According to PET-OMAD-S (machine-learned potential), Zr<sub>2</sub>CS MAX phase ((11-20)-plane biaxial strain: +2.4%) has an E<sub>strain</sub> of 16.63 meV atom⁻¹ and a mean in-plane stress (negative in compression) of 7.163 GPa.
At the GGA-PBE level, ordered Ba<sub>0.5</sub>Sr<sub>0.5</sub>TiO<sub>3</sub> [P4/mmm] (-0.8% [001] uniaxial strain) shows an E<sub>strain</sub> of 0.668 meV atom⁻¹ and a uniaxial stress (+ tensile, − compressive) of -2.034 GPa.
According to LDA, ordered GaTe<sub>0.25</sub>Se<sub>0.5</sub>S<sub>0.25</sub> [Cm] ((001)-plane biaxial strain: +1.2%) has an E<sub>strain</sub> of 1.658 meV atom⁻¹ and a mean in-plane stress (negative in compression) of 1.122 GPa.
According to GGA-PBE, 4H-Ge [P6<sub>3</sub>/mmc] (biaxially strained by +2% in the (0001) plane, cell otherwise fixed) has an E<sub>strain</sub> of 8.146 meV atom⁻¹ and a mean in-plane stress (negative in compression) of 2.708 GPa.
At the GGA-PBE level, a free-standing 2D crystal of InS (isotropic in-plane strain of +1.5%) shows an E<sub>strain</sub> of 2.531 meV atom⁻¹ and an avg. in-plane σ<sub>2D</sub> (tension > 0) of 1.062 N/m.
According to MACE-MPA-0 (machine-learned potential), CsSr2AsCl2 [P-6m2] (+2.25% shear strain between [0001] and [1-100]) has an E<sub>strain</sub> of 0.417 meV atom⁻¹ and a τ of 0.164 GPa.
At the MACE-MPA-0 (machine-learned potential) level, ordered Ta<sub>5</sub>Ge<sub>1.5</sub>Si<sub>1.5</sub> [Fmm2] (+2.4% [100] uniaxial strain, lateral dimensions fixed) shows an E<sub>strain</sub> of 11.45 meV atom⁻¹ and a uniaxial stress (+ tensile, − compressive) of 9.101 GPa.
According to r²SCAN, ordered Si<sub>0.5</sub>Ge<sub>0.5</sub> [Pmna] (biaxially strained by -3% in the (001) plane, cell otherwise fixed) has an E<sub>strain</sub> of 26.58 meV atom⁻¹ and a mean in-plane stress (negative in compression) of -6.948 GPa.
At the PET-OMAD-S (machine-learned potential) level, GeSb2Te4 [R-3m] (+1.5% biaxial strain in the (10-10) plane) shows an E<sub>strain</sub> of 1.759 meV atom⁻¹ and a mean in-plane stress (negative in compression) of 0.687 GPa.
According to PET-OMat-S (machine-learned potential), Ti<sub>4</sub>Co<sub>5</sub>Ni [P4/mmm] (biaxially strained by +1% in the (110) plane, cell otherwise fixed) has an E<sub>strain</sub> of 2.771 meV atom⁻¹ and a mean in-plane stress (negative in compression) of 3.399 GPa.
At the r²SCAN level, ordered Sn<sub>0.1</sub>Si<sub>0.4</sub>Ge<sub>0.5</sub> [I-4m2] ((001)-plane biaxial strain: -3.6%) shows an E<sub>strain</sub> of 29.13 meV atom⁻¹ and a mean in-plane stress (negative in compression) of -6.032 GPa.
According to r²SCAN, In<sub>2</sub>BSb<sub>3</sub> [P-3m1] ((11-20)-plane biaxial strain: +1%) (remark: doubtful) has an E<sub>strain</sub> of 1.309 meV atom⁻¹.
At the rigid-ion Morse (force field) level, perovskite BaSnO<sub>3</sub> (-0.5% [001] uniaxial strain) shows an E<sub>strain</sub> of 0.240 meV atom⁻¹ and a uniaxial stress (+ tensile, − compressive) of -1.100 GPa.
According to GGA-PBEsol, SnSi6C7 [R3m] (+3% uniaxial strain along [1-100], other dimensions held) has an E<sub>strain</sub> of 12.97 meV atom⁻¹ and a uniaxial stress (+ tensile, − compressive) of 12.31 GPa.
At the PBE+D3(BJ) level, Zn<sub>2</sub>PCl [P3m1] (biaxially strained by +3% in the (0001) plane, cell otherwise fixed) shows an E<sub>strain</sub> of 16.80 meV atom⁻¹ and a mean in-plane stress (negative in compression) of 3.748 GPa.
According to EAM (force field), TaW<sub>3</sub>Mo<sub>2</sub> [Amm2] (+2.25% [100]/[001] shear strain) has an E<sub>strain</sub> of 3.279 meV atom⁻¹ and a τ of 2.902 GPa.